DFT results

LDA predicts that YOs (space group P63/mmc) (remark: without LO-TO splitting) has a highest-frequency Γ mode without LO–TO splitting of 276 cm-1.

HSE06 gives RbNiAsF6 (space group P3) (remark: without LO-TO splitting) a highest-frequency Γ mode without LO–TO splitting of 522 cm-1.

MACE-MPA-0 (machine-learned potential) gives monoclinic Mn5Ir (space group C2/m, No. 12) (remark: not the ground state; without LO-TO splitting) a highest-frequency Γ mode without LO–TO splitting of 212 cm-1.

SOGGA predicts that monoclinic Ba2CN2BrI (space group Cm, No. 8) (P = 6 GPa) (remark: without LO-TO splitting) has a highest-frequency Γ mode without LO–TO splitting of 2067 cm-1.

PET-MAD-S 1.6 (machine-learned potential) gives orthorhombic BaMgAl2Si (space group Imm2, No. 44) (remark: without LO-TO splitting) a highest-frequency Γ mode without LO–TO splitting of 314 cm-1.

r²SCAN gives rhombohedral Sr3CuAg2As3 (space group R32, No. 155) (remark: without LO-TO splitting) a highest-frequency Γ mode without LO–TO splitting of 217 cm-1.

PET-MAD-S 1.6 (machine-learned potential) gives cubic ordered RbHg0.5Zn0.5F3 (space group Fm-3m, No. 225) (remark: without LO-TO splitting) a highest-frequency Γ mode without LO–TO splitting of 495 cm-1.

HSE06 predicts that trigonal potassium hexafluororuthenate(V) (KRuF6) (space group P312, No. 149) (remark: without LO-TO splitting) has a highest-frequency Γ mode without LO–TO splitting of 675 cm-1.